1. Bi2S6SnSr (R3): r2SCAN+rVV10 rms displacement along one axis at 0 K (Sr) 0.047 Å, rms displacement along one axis at 0 K (Bi) 0.038 Å, rms displacement along one axis at 0 K (Sn) 0.039 Å, rms displacement along one axis at 0 K (S) 0.057 Å